gas-phase reaction MoO2Br2 + Si(NH2)(OSiH3)3 → MoO(NHSi(OSiH3)3)(OH)Br2, second reactant: a molecular model of an amino group on oxide; surface modeled: silicon oxynitride by transition-state theory with Eckart tunneling on ωB97M-V//ωB97X-D3(BJ) (remark: not checked against measurements; another of the model's groups binds in the highest saddle, which may lie too low) -> log10 of the high-pressure-limit rate constant (cm³ molecule⁻¹ s⁻¹) at 100 °C -29.6, log10 of the high-pressure-limit rate constant (cm³ molecule⁻¹ s⁻¹) at 200 °C -27.2, log10 of the high-pressure-limit rate constant (cm³ molecule⁻¹ s⁻¹) at 300 °C -25.6, log10 of the high-pressure-limit rate constant (cm³ molecule⁻¹ s⁻¹) at 400 °C -24.4
gas-phase reaction Hf(MeCp)2(CH3)2 + B(OH)(OSiH3)2 → Hf(OB(OSiH3)2)(MeCp)2(CH3) + CH4, second reactant: a molecular model of boron's hydroxyl; surface modeled: silica by transition-state theory with Eckart tunneling on r2SCAN-D4//ωB97X-D3(BJ) (remark: not checked against measurements) -> log10 of the high-pressure-limit rate constant (cm³ molecule⁻¹ s⁻¹) at 100 °C -19.9, log10 of the high-pressure-limit rate constant (cm³ molecule⁻¹ s⁻¹) at 200 °C -19.4, log10 of the high-pressure-limit rate constant (cm³ molecule⁻¹ s⁻¹) at 300 °C -19.1, log10 of the high-pressure-limit rate constant (cm³ molecule⁻¹ s⁻¹) at 400 °C -18.9
gas-phase proton-transfer reaction MoOCl$_{4}$ + HCOOH → MoO(HCOO)Cl$_{3}$ + HCl by transition-state theory with Eckart tunneling on PW6B95-D3(BJ)//ωB97X-D3(BJ) (remark: the same calculation in ωB97M-V missed its lab check on rates; overstated, as the saddle lies below the reactants) -> log10 of the high-pressure-limit rate constant (cm³ molecule⁻¹ s⁻¹) at 100 °C -13.7, log10 of the high-pressure-limit rate constant (cm³ molecule⁻¹ s⁻¹) at 200 °C -13.7, log10 of the high-pressure-limit rate constant (cm³ molecule⁻¹ s⁻¹) at 300 °C -13.7, log10 of the high-pressure-limit rate constant (cm³ molecule⁻¹ s⁻¹) at 400 °C -13.6
gas-phase silyl group transfer between RuCl₂(CO)₃ and SiH₄ producing Ru(SiH₃)Cl(CO)₃ and HCl by transition-state theory with Eckart tunneling on CCSD(T)//ωB97X-D3(BJ) (remark: not checked against measurements; its basis overbinds saddles with such heavy atoms, so the barrier is probably too low) -> log10 of the high-pressure-limit rate constant (cm³ molecule⁻¹ s⁻¹) at 100 °C -13.1, log10 of the high-pressure-limit rate constant (cm³ molecule⁻¹ s⁻¹) at 200 °C -13.1, log10 of the high-pressure-limit rate constant (cm³ molecule⁻¹ s⁻¹) at 300 °C -13.1, log10 of the high-pressure-limit rate constant (cm³ molecule⁻¹ s⁻¹) at 400 °C -13.0